cubic NdS (No. 225) was studied in r²SCAN, where its density of states within about 0.4 eV of the Fermi energy equals 1.090 states/eV per atom, its spin polarization ratio near the Fermi energy equals 73.09 % and its maximum atom-resolved spin moment equals 3.261 μ_B.
Neutral antisite Ge on the C sublattice in rhombohedral Si$_2$CGe (No. 160) (28-atom cell) was studied in LDA (remark: doubtful), where its density of states within about 0.4 eV of the Fermi energy equals 0.253 states/eV per atom.
Within optB88-vdW, Se at the S position (site 6 of 9) in monoclinic TaS$_3$ (No. 11) (1 in 36) is found to have a density of states within about 0.4 eV of the Fermi energy of 0.126 states/eV per atom.
trigonal Ta$_2$Mo$_2$SSe$_7$ (No. 156) was studied in optB88-vdW, where its density of states within about 0.4 eV of the Fermi energy equals 0.382 states/eV per atom.
Within PBEsol, B substituting for C in TaNbC2 (R-3m) (1 in 14) is found to have a density of states within about 0.4 eV of the Fermi energy of 0.331 states/eV per atom.
Vanadium at the Zr position (next to 5 C and 1 N) in tetragonal TiZrCN (No. 99) (25% V) was studied in WC, where its density of states within about 0.4 eV of the Fermi energy equals 0.329 states/eV per atom.
As at the P position (next to 3 Ga and 6 Ta) in hexagonal TaGaP (No. 189) (16.7% As) was studied in LDA, where its density of states within about 0.4 eV of the Fermi energy equals 0.484 states/eV per atom.
Within PBEsol, As at the Sn position (site 1 of 2) in trigonal Cu$_3$Sn$_2$Bi (No. 164) (8.33% As) is found to have a density of states within about 0.4 eV of the Fermi energy of 0.403 states/eV per atom.
Within PBEsol, cubic BaNbO$_3$ is found to have a density of states within about 0.4 eV of the Fermi energy of 0.255 states/eV per atom.
Within PBE, vanadium at the Hf position (site 1 of 6) in monoclinic Hf$_2$CN (No. 6) (16.7% V) is found to have a density of states within about 0.4 eV of the Fermi energy of 0.324 states/eV per atom.
Al at the Ge position (site 4 of 4) in trigonal Ge$_4$SiC (No. 156) (1 in 16) was studied in LDA, where its density of states within about 0.4 eV of the Fermi energy equals 0.155 states/eV per atom.
cubic Ni$_2$AuSn (No. 225) was studied in PBEsol, where its density of states within about 0.4 eV of the Fermi energy equals 0.515 states/eV per atom.